r²SCAN+SOC predicts that intermetallic Sr2PtAl [#160] (-2% uniaxial strain along [11-20]) has an average DOS within approximately ±0.2 eV of the Fermi level of 0.769 states/eV per atom and a Fermi velocity averaged over the Fermi surface of 4.195 10⁵ m/s.
MS2 predicts that the calcium gold aluminum sulfide CaAu2AlS4 [#121] has an average DOS within approximately ±0.2 eV of the Fermi level of 0.259 states/eV per atom.
SOGGA predicts that Rh [#166] has an average DOS within approximately ±0.2 eV of the Fermi level of 1.446 states/eV per atom and a Fermi velocity averaged over the Fermi surface of 4.164 10⁵ m/s.
r²SCAN+D3(BJ) gives MgCuO2 [Cmme] (+3% uniaxial strain along [010]) an average DOS within approximately ±0.2 eV of the Fermi level of 0.260 states/eV per atom, a total energy per atom referenced to zero strain of 5.418 meV/atom and a stress along the uniaxial loading direction (positive for tension) of 5.921 GPa.
BEEF-vdW gives the calcium platinum boride CaPt3B [#99] an average DOS within approximately ±0.2 eV of the Fermi level of 0.347 states/eV per atom.
TASK gives the molybdenum palladium nickel germanide MoPdNi2Ge2 [#99] (-1% uniaxial strain along [001]) an average DOS within approximately ±0.2 eV of the Fermi level of 0.758 states/eV per atom.
mBEEF predicts that the nickel titanium germanide Ni4TiGe3 [#229] has an average DOS within approximately ±0.2 eV of the Fermi level of 0.711 states/eV per atom.
optPBE-vdW gives the tantalum silicide TaSi2 [#70] an average DOS within approximately ±0.2 eV of the Fermi level of 0.254 states/eV per atom.